DFT results

| formula | system | method | density of states within about 0.2 eV of the Fermi energy [states/eV per atom] | E(ε) − E(0) [meV per atom] | uniaxial stress (+ tensile, − compressive) [GPa] |
|---|---|---|---|---|---|
| D019 MoIr3 | uniaxial strain ∥ [1-100]: +3% | HSE | 0.473 | 21.19 | 15.73 |